DFT results

## c-Si, nearest-neighbor V_Si–Sb_Si pair, charge 0, spin 1/2, about Cs symmetry, nucleus: Si with 4 Si at 2.36 Å, 3.83 Å from the atom with the most spin
r²SCAN on HSE06 geometries results
remark: the ground state is unsure; the isotropic part lacks core polarization
isotropic ²⁹Si hyperfine coupling a: -29.7 MHz
axial ²⁹Si hyperfine coupling b (A∥ = a + 2b): -4.94 MHz

## beta-Si₃N₄, Mg_Si, charge 0, spin 1, about Cs symmetry, nucleus: Si with 4 N at 1.65 to 1.77 Å, 3.56 Å from the atom with the most spin, mean of 2 alike
HSE06 results
remark: the isotropic part lacks core polarization
isotropic ²⁹Si hyperfine coupling a: 2.57 MHz
axial ²⁹Si hyperfine coupling b (A∥ = a + 2b): -0.19 MHz

## zinc-blende SiGe (F-43m), interstitial H next to interstitial O, an ordered alloy, charge 0, spin 1/2, about Cs symmetry, nucleus: Si with 4 Ge at 2.40 Å, 6.0 Å from the atom with the most spin, mean of 2 alike
PBEsol on HSE06 geometries results
remark: this charge is never the stable one; the isotropic part lacks core polarization
isotropic ²⁹Si hyperfine coupling a: -13.7 MHz
axial ²⁹Si hyperfine coupling b (A∥ = a + 2b): -2.06 MHz

## low quartz (SiO₂), nearest-neighbor Mg_Si–C_Si pair, charge -1, spin 1/2, about C1 symmetry, nucleus: Si with 4 O at 1.60 to 1.66 Å, 1.66 Å from the atom with the most spin
DD-PBE0 on HSE06 geometries results
remark: the isotropic part lacks core polarization
isotropic ²⁹Si hyperfine coupling a: 40.2 MHz
axial ²⁹Si hyperfine coupling b (A∥ = a + 2b): -0.64 MHz

## 3C-SiC (F4̄3m), Nᵢ, 3C polytype, charge 0, spin 1/2, about C2v symmetry, nucleus: Si with 4 C at 1.85 to 1.89 Å, 4.41 Å from the atom with the most spin, mean of 4 alike
PBEsol on HSE06 geometries results
remark: the isotropic part lacks core polarization
isotropic ²⁹Si hyperfine coupling a: -9.23 MHz
axial ²⁹Si hyperfine coupling b (A∥ = a + 2b): -1.23 MHz

## Si2N2O (Cmc21), F on O's site next to a vacancy of Si, charge -1, spin 1, about C1 symmetry, nucleus: Si with 1 O at 1.62 Å and 3 N at 1.68 to 1.74 Å, 1.68 Å from the atom with the most spin
r²SCAN on HSE06 geometries results
remark: the isotropic part lacks core polarization
isotropic ²⁹Si hyperfine coupling a: 16.3 MHz
axial ²⁹Si hyperfine coupling b (A∥ = a + 2b): -1.17 MHz